Calculated properties

Crystal & Symmetry & System & Theory & Remark & Specific surface energy [J m-2] \\
\hline
YNi4ZnSn2(11-20) surface & R-3m & 6.3 Å film & HISS & doubtful: it includes the strain energy of another functional's geometry & 1.44 \\
Sr2CuOsO6(100) surface & I4/m & 5.3 Å film & DFT-r2SCAN & - & 0.72 \\
PbHfO3 (lead hafnium oxide) & R-3 & (11-20) face, 11.3 Å film & PET-OMat-S (machine-learned potential) & - & 0.70 \\
BiAlO3(001) surface & Pcca & 19.6 Å film & DFT-PBEsol & - & 1.54 \\
Mg2SeTe(11-20) surface & P3m1 & 6.6 Å film & HISS & doubtful: it includes the strain energy of another functional's geometry & 0.40 \\
BaOsF6(11-20) surface & R-3 & 3.7 Å film & SevenNet-l3i5+D3(BJ) (machine-learned potential) & doubtful & 0.41 \\
Hf2TiMoSi2(100) surface & P21/m & 13.8 Å film & PET-MAD-S 1.6 (machine-learned potential) & - & 2.71 \\
LiSnBr3 & P21/m & (010) surface, 8.6 Å film & PET-OMat-S (machine-learned potential) & - & 0.08 \\
Li9BiSb2(001) surface & Immm & 6.9 Å film & LAK & doubtful: it includes the strain energy of another functional's geometry & 0.52 \\
Hf6SnC(11-20) surface & R-3 & 8.5 Å film & DFT-r2SCAN & - & 2.04 \\
Au4Al(010) surface & Cmmm & 14.6 Å film & DFT-r2SCAN & - & 1.04 \\
HfTe(11-20) surface & P-6m2 & 11.1 Å film & r²SCAN+SOC & doubtful: it includes the strain energy of another functional's geometry & 1.08 \\